Calculated properties

InGaN2 (R3m), -3.6% biaxial strain in the (0001) plane, other dimensions held by DFT (PBE) (remark: doubtful: the gap is so narrow that the bands may be inverted) => hole effective mass mh* harmonically averaged over directions 0.112 mₑ